First-principles data

## TiOSe (P213), temperature: 300
Boltzmann equation in the hybrid HSE06 results
average lattice thermal conductivity at 300 K from the Boltzmann transport equation (HSE06): 8.40 W m-1 K-1
κ_L along the lowest-κ direction at 300 K (HSE06, BTE): 8.40 W m-1 K-1
max/min LTC anisotropy at 300 K (DFT-HSE06 + BTE): 1.00
mean relative phonon linewidth at 300 K (BTE, HSE06): 1.54 %
relative weight of the Wigner coherence term in κ_lat at 300 K (BTE with the HSE06 hybrid functional): 2.60 %

## lukkulaisvaaraite (Ag2Pd14Te9)
Boltzmann equation in r2SCAN results
remark: without scattering by electrons; metallic, and in good metals electrons carry most of the heat; the lattice part leaves out scattering by electrons, so may be too high
κ_ph anisotropy ratio (max/min, 300 K, r2SCAN-BTE): 1.08
smallest eigenvalue of the κ_L tensor at 300 K (r2SCAN-BTE): 0.77 W m-1 K-1
orientationally averaged κ_lat at 300 K from r2SCAN: 0.806 W m-1 K-1

## Hf4ZnC2N (R-3m)
the Boltzmann equation for a metal (on r2SCAN's electron-phonon coupling, with PBEsol's spin-orbit correction) results
r2SCAN electron mean free path at 300 K, including any spin-orbit correction: 9.2 nm
phonon contribution to the electrical resistivity at 300 K: 30.99 μΩ·cm
ρ(300 K) for 8 nm × 8 nm wire (r2SCAN, SOC-corrected where applicable): 54.1 μΩ·cm
electron transport relaxation time τ_tr at 300 K (Drude model, r2SCAN, incl. any SOC correction): 16.7 fs
maximum-to-minimum directional resistivity ratio from r2SCAN with any spin-orbit coupling correction: 1.62
phonon-limited resistivity at 300 K along the most conductive direction (r2SCAN, with any spin-orbit correction): 27.06 μΩ·cm

## Sb4O5Cl2 (P21/c)
r²SCAN results
electronic dielectric permittivity ε_el (r2SCAN meta-GGA): 4.76

## Li4Mn3O8 (C2/m), temperature: 300, mass of: Li, mass: 1.5
Boltzmann equation in r2SCAN+U, with Li's mass set to 1.5 results
mean phonon Γ/ω at 300 K (r2SCAN+U BTE, atomic mass of one species altered): 2.76 %
off-diagonal fraction of the phonon thermal conductivity at 300 K in an r2SCAN+U BTE calculation with the mass of one atomic species changed: 5.19 %
proportion of heat-carrying phonon scattering caused by 4-phonon interactions at 300 K (Peierls-Boltzmann equation, r2SCAN with a Hubbard U correction, one element assigned a different mass): 10.9 %
phonon mean free path at 50% cumulative lattice thermal conductivity at 300 K (BTE, r2SCAN+U, one element's mass changed): 28.4 nm

## Ba4Bi5Sn2 (P2/m)
r2SCAN+rVV10 results
compression modulus: 36 GPa

## CdTl (P4/nmm)
G0W0@r2SCAN results
inelastic lifetime τ of 2 eV electrons in the G0W0 approximation: 10.6 fs
electron inelastic mean free path λ at 2 eV in the G0W0 approximation: 14.8 nm
electron inelastic mean free path λ at 5 eV in the G0W0 approximation: 3.2 nm
inelastic lifetime τ of 2 eV holes in the G0W0 approximation: 7.1 fs
hole IMFP at 2 eV (G0W0): 7.6 nm

## 1T-zirconium(IV) selenide (P-3m1)
r2SCAN+rVV10 results
shear modulus of elasticity: 24 GPa
elastic modulus (E): 58 GPa

## Mg3TeO6 (magnesium orthotellurate) (R-3)
HSE06 results
BTE-calculated κ_latt in the direction of easiest heat flow at 300 K (DFT-HSE06): 7.56 W m-1 K-1

## In2Mg2SSe4 (P-3m1)
vdW-DF3-opt2 results
heat of formation: -0.88 eV/atom

## NiSb2O4 (P42/mbc)
r²SCAN results
D_calc: 5.79 g/cm³
formation energy ΔE_cp relative to the most competing phases: -20 meV atom⁻¹
atomisation energy per atom: 4.38 eV/atom

## C3GaNb4 (P63/mmc)
r²SCAN results
magnetic moment per atom: 0.00 μB per atom